Calculated properties

At the derived from our DFT code (r2SCAN) and from the RPA on formation and cohesion (on r2SCAN's orbitals) level, TiTaO3F3 (space group #146) shows an absolute difference between the RPA and DFT formation energies of 0.18 eV per atom. At the derived from our DFT code (r2SCAN) and from the RPA on formation and cohesion (on r2SCAN's orbitals) level, Zr8C4N3 (space group #12) shows an absolute difference between the RPA and DFT formation energies of 0.04 eV per atom. According to derived from our DFT code (r2SCAN) and from the RPA on formation and cohesion (on r2SCAN's orbitals), CuZn2GaS4 (space group #82) has an absolute difference between the RPA and DFT formation energies of 0.04 eV per atom. According to derived from our DFT code (r2SCAN) and from the RPA on formation and cohesion (on r2SCAN's orbitals), MnP-type palladium monogermanide (space group #62) has an absolute difference between the RPA and DFT formation energies of 0.01 eV per atom. At the derived from ABINIT (r2SCAN) and from the RPA on formation and cohesion (on r2SCAN's orbitals) level, TiNi6Si (space group #225) shows an absolute difference between the RPA and DFT formation energies of 0.06 eV per atom. According to derived from VASP (revTPSS) and from the RPA on formation and cohesion (on r2SCAN's orbitals), LaIrAs (space group #109) has an absolute difference between the RPA and DFT formation energies of 0.05 eV per atom. According to derived from our DFT code (r2SCAN) and from the RPA on formation and cohesion (on r2SCAN's orbitals), CsAg (space group #109) has an absolute difference between the RPA and DFT formation energies of 0.08 eV per atom. According to derived from our DFT code (r2SCAN) and from the RPA on formation and cohesion (on r2SCAN's orbitals), zirconium monotelluride (ZrTe) (space group #109) has an absolute difference between the RPA and DFT formation energies of 0.02 eV per atom.